With r²SCAN, we obtain for interstitial H in a non-crystalline In-Ga-Zn mixed oxide (In:Ga:Zn = 2:1:2 by moles of metal) (arithmetic mean over O sites with 4-fold coordination by In) (remark: a learned potential made the glass; not checked against measurements) an energy relative to the average O site (charge +1) of 0.35 eV.

With r²SCAN, we obtain for oxygen vacancy in amorphous indium–gallium–zinc oxide (In:Ga:Zn atomic ratio 3:1:2) (average for O sites with 1 In, 2 Ga and 1 Zn nearest neighbors) (remark: a learned potential made the glass; not checked against measurements) an energy relative to the average O site (charge +2) of -0.47 eV.

Calculations on oxygen vacancy in amorphous indium–gallium–zinc oxide (In:Ga:Zn atomic ratio 1:4:1) (average for O sites with 1 In, 2 Ga and 1 Zn nearest neighbors) with r²SCAN (remark: a learned potential made the glass; not checked against measurements) yield an energy relative to the average O site (charge +2) of 0.20 eV.

Calculations on oxygen vacancy in amorphous indium–gallium–zinc oxide (In:Ga:Zn atomic ratio 1:1:2) (averaged over O sites with 2 Ga + 2 Zn neighbours) with r²SCAN (remark: a learned potential made the glass; not checked against measurements) yield an energy relative to the average O site (charge +2) of 0.30 eV.

Calculations on V_O in a-In-Ga-O (In:Ga = 1:5) (averaged over O sites with 2 In + 2 Ga neighbours) with r²SCAN (remark: a learned potential made the glass; not checked against measurements) yield an energy relative to the average O site (charge +2) of -0.05 eV.

With r²SCAN, we obtain for interstitial H in a non-crystalline In-Ga-Zn mixed oxide (In:Ga:Zn = 10:1:1 by moles of metal) (averaged over O sites with 3 In + 1 Ga neighbours) (remark: a learned potential made the glass; not checked against measurements) an energy relative to the average O site (charge +1) of 0.23 eV.

Calculations on oxygen vacancy in amorphous indium–gallium–zinc oxide (In:Ga:Zn atomic ratio 1:3:2) (averaged over O sites with 3 Ga + 1 Zn neighbours) with r²SCAN (remark: a learned potential made the glass; not checked against measurements) yield an energy relative to the average O site (charge +2) of -0.35 eV.

With r²SCAN, we obtain for interstitial H in a non-crystalline In-Ga-Zn mixed oxide (In:Ga:Zn = 2:1:1 by moles of metal) (arithmetic mean over O sites with 3-fold coordination by In) (remark: a learned potential made the glass; not checked against measurements) an energy relative to the average O site (charge +1) of -0.26 eV.

Calculations on interstitial H in a non-crystalline In-Ga-Zn mixed oxide (In:Ga:Zn = 1:2:1 by moles of metal) (averaged over O sites with 3 In + 1 Ga neighbours) with r²SCAN (remark: a learned potential made the glass; not checked against measurements) yield an energy relative to the average O site (charge +1) of 0.24 eV.

Calculations on V_O in a-In-Ga-O (In:Ga = 1:2) (averaged over O sites with 2 In + 2 Ga neighbours) with r²SCAN (remark: a learned potential made the glass; not checked against measurements) yield an energy relative to the average O site (charge +2) of -0.14 eV.

Calculations on hydrogen interstitial in melt-quenched amorphous InGaZnO4 (3 K/ps) (averaged over O sites with 2 In + 2 Ga neighbours) with r²SCAN (remark: a learned potential made the glass; not checked against measurements) yield an energy relative to the average O site (charge +1) of 0.36 eV.

Calculations on interstitial H in a non-crystalline In-Ga-Zn mixed oxide (In:Ga:Zn = 5:1:6 by moles of metal) (average for O sites with 1 In, 1 Ga and 2 Zn nearest neighbors) with r²SCAN (remark: a learned potential made the glass; not checked against measurements) yield an energy relative to the average O site (charge +1) of 0.26 eV.